Computed values

Crystal; Symmetry; Method; Rh–In nearest-neighbor distance [Å]; Sc–Pt nearest-neighbor distance [Å]; Sc–Rh nearest-neighbor distance [Å]
ScRhPtIn; I-4m2, #119; DFT (r2SCAN); 2.82; 2.82; 2.82